Calculated properties

Formula  Symmetry  Case  Method  Remark  Result  lab value
hexagonal Na$_3$P  P6$_3$/mmc, #194  electrons  HSE06 with spin–orbit coupling  -  thermoelectric power at 900 K and a carrier density of 1e+18 cm⁻³ -387 μV K⁻¹; thermoelectric power at 900 K and a carrier density of 1e+19 cm⁻³ -202 μV K⁻¹; thermoelectric power at 900 K and a carrier density of 1e+20 cm⁻³ -73 μV K⁻¹  -
rhombohedral Ba2NiRuO6  R-3m, no. 166  -  r2SCAN+U  -  1D u$_{rms}$(Ba) at 298 K 0.088 Å; 1D u$_{rms}$(Ni) at 298 K 0.069 Å; 1D u$_{rms}$(Ru) at 298 K 0.063 Å; 1D u$_{rms}$(O) at 298 K 0.097 Å  -
Ag$_2$ZnSiTe$_4$  I$\bar{4}$2m, #121  -  r2SCAN+rVV10  -  average self-force constant of Ag 60 N/m; average self-force constant of Zn 71 N/m; average self-force constant of Si 166 N/m; average self-force constant of Te 120 N/m  -
MgHg$_2$S$_3$ (magnesium mercury sulfide)  Cmc2$_1$, #36  electrons  HSE06 with spin–orbit coupling  -  thermoelectric power at 300 K and a carrier density of 1e+18 cm⁻³ -272 μV K⁻¹; thermoelectric power at 300 K and a carrier density of 1e+19 cm⁻³ -106 μV K⁻¹; thermoelectric power at 300 K and a carrier density of 1e+20 cm⁻³ -28 μV K⁻¹  -
G-phase MnAl$_{12}$  -  -  r²SCAN  -  NN Mn–Al separation 2.66 Å  -
Mg2C3  C2/m  holes  r2SCAN with spin–orbit coupling  -  thermoelectric power at 300 K and a carrier density of 1e+18 cm⁻³ 581 μV K⁻¹; thermoelectric power at 300 K and a carrier density of 1e+19 cm⁻³ 383 μV K⁻¹; thermoelectric power at 300 K and a carrier density of 1e+20 cm⁻³ 190 μV K⁻¹; thermoelectric power at 300 K and a carrier density of 1e+21 cm⁻³ 87 μV K⁻¹  -
MnP-type PdGe  Pnma, #62  -  r²SCAN  -  a-axis resistivity at 300 K 14 micro-ohm cm; ρ$_b$(300 K) 15 micro-ohm cm; ρ$_c$(300 K) 18 micro-ohm cm  PdGe (Pnma): resistivity = 13 μΩ cm (grown by annealing Pd film on undoped Ge(001))
Ba2As2O5  P21/c  at 300 K  r²SCAN  -  lattice contribution to the thermal conductivity along a within one grain of size 100 nm 1.4 W/(m K); κ$_L$ ∥ b (within one 100 nm grain) 1.1 W/(m K); grain-interior phonon thermal conductivity parallel to c at 100 nm grain size 0.97 W/(m K)  -
Nb$_2$O$_2$F$_3$  C2/c, #15  -  r²SCAN  -  gravimetric heat capacity (T = 300 K) 0.513 J g⁻¹ K⁻¹  -
Sm$_2$SiO$_4$Te  Pbcm, #57  -  r²SCAN  -  √⟨u_a²⟩ of Sm at 298 K 0.068 Å; rms displacement of Sm along the b axis at 298 K 0.075 Å; √⟨u_c²⟩ of Sm at 298 K 0.084 Å; √⟨u_a²⟩ of Si at 298 K 0.060 Å; rms displacement of Si along the b axis at 298 K 0.065 Å; √⟨u_c²⟩ of Si at 298 K 0.063 Å  -
Cd2TeS  R3m  at 300 K  r2SCAN+rVV10  -  lattice contribution to the thermal conductivity along a within one grain of size 100 nm 2.4 W/(m K); κ$_L$ ∥ b (within one 100 nm grain) 2.4 W/(m K); grain-interior phonon thermal conductivity parallel to c at 100 nm grain size 1.7 W/(m K)  -
K$_3$AcBi$_2$S$_6$ (potassium actinium bismuth sulfide)  C2/m, #12  -  r2SCAN+rVV10  -  NN Bi–S separation 2.86 Å; NN Ac–S separation 2.97 Å; NN K–S separation 3.13 Å  -
VSbO$_4$  Pnna, #52  -  HSE  -  high-frequency dielectric constant ε$_∞$ 5.77; n 2.40; optical birefringence 0.165; below-gap reflectance 0.170; optical polarizability 11.0 Å³ per formula unit  -
BaSn$_2$O$_3$ (barium tin oxide)  C2, #5  at T = 300 K  r²SCAN  -  50% thermal conductivity accumulation frequency 29 1/cm; 90% thermal conductivity accumulation frequency 143 1/cm  -
Pd$_6$Sn$_2$As (palladium tin arsenide)  P$\bar{6}$2m, #189  -  r²SCAN  -  resistivity temperature coefficient α at 300 K 0.34 % per K; specific electrical resistance at 77 K 3.3 micro-ohm cm; electrical resistivity ρ at 300 K of a 8 nm wire oriented along the most favourable of the three axes 45 micro-ohm cm; current-weighted electron mean free path at 300 K 15 nm; Drude momentum relaxation time at 300 K 17 fs; electronic part of the thermal conductivity at 300 K derived from the electrical resistivity via the W–F law 47 W/(m K)  -
Pd-Be compound PdBe$_5$  F$\bar{4}$3m, #216  -  r²SCAN  -  Pd-projected mean phonon frequency 164 1/cm; Be-projected mean phonon frequency 503 1/cm  -
BeS  P63mc  -  r²SCAN  -  Raman shift Δν̃ of the most intense peak 562 1/cm; integrated intensity of the strongest Raman line as a percentage of the total 41; Raman efficiency dS/dΩ of the most intense line 50 ×10⁻⁹ per cm per sr; spectrally integrated Raman efficiency (all bands) 120 ×10⁻⁹ per cm per sr; average high-frequency dielectric constant ε$_∞$ 4.95  -
K3AuSe2  R-3c  holes  r2SCAN with spin–orbit coupling  The holes are so heavy that they may hop rather than move in bands, which the calculation assumes  thermoelectric power at 900 K and a carrier density of 1e+18 cm⁻³ 800 μV K⁻¹; thermoelectric power at 900 K and a carrier density of 1e+19 cm⁻³ 602 μV K⁻¹; thermoelectric power at 900 K and a carrier density of 1e+20 cm⁻³ 403 μV K⁻¹; thermoelectric power at 900 K and a carrier density of 1e+21 cm⁻³ 202 μV K⁻¹  -
trigonal Se  P3$_1$21, #152  -  r2SCAN and r2SCAN+rVV10  signs depend on the cell's orientation  Pockels coefficient r$_{11}$ -11.3 pm/V; Pockels coefficient r$_{41}$ 0.02 pm/V  -
BiSiTe$_3$  P$\bar{3}$1m, #162  -  r²SCAN  -  fixed-lattice el-ph contribution to dE_g/dT at 300 K -0.37 meV/K; electron-phonon zero-point renormalization of the band gap (fixed lattice) -46 meV; constant-volume vibrational band-gap renormalisation at 300 K -135 meV  -
Ba$_3$SrSb$_2$O$_9$  P$\bar{1}$, #2  -  r²SCAN  -  high-frequency dielectric constant ε$_∞$ 3.55; ε$_0$ − ε$_∞$ 16.9; n 1.88; optical birefringence 0.022; below-gap reflectance 0.094; optical polarizability 27.0 Å³ per formula unit  -
As$_2$TeSe$_2$  R$\bar{3}$m, #166  -  r2SCAN with spin–orbit coupling  The undoped crystal's own electrons and holes change the coefficient by 10 μV/K or more up to 10¹⁹ per cm³ at 600 K and up to 10²⁰ at 900 K, and the second set's often at heavier doping and lower temperature too. Those values, of which some even have their sign reversed, hang on the gap, and on giving electrons and holes the same relaxation time. r2SCAN usually makes a gap too narrow. HSE06 gives these bands a gap of 0.52 eV  300 K thermoelectric power (TEP) without doping -269 μV K⁻¹; 600 K thermoelectric power (TEP) without doping -151 μV K⁻¹; 900 K thermoelectric power (TEP) without doping -110 μV K⁻¹  -
NH$_4$LiBeF$_4$  Pna2$_1$, #33  -  r²SCAN  -  Li-projected mean phonon frequency 458 1/cm; Be-projected mean phonon frequency 719 1/cm; N-projected mean phonon frequency 623 1/cm; H-projected mean phonon frequency 1746 1/cm; F-projected mean phonon frequency 283 1/cm  -
CuGaSeS  Cc, #9  -  r²SCAN  -  maximum squared thickness-shear coupling factor 0.1 %; largest effective e$_{31}$ of a substrate-clamped film 0.07 C m⁻²; (e$_{31}$,f²/ε)_max 0.1 GPa  -